First-principles data

Q: What does MS-PBEl give for A15 AuV₃ (ε_[001] = +0.5%, uniaxial)?
A: The DOS within ~0.2 eV of EF is 1.576 states/eV per atom, the elastic strain energy is 0.306 meV per atom and the applied uniaxial stress (σ > 0 for tension) is 1.263 GPa.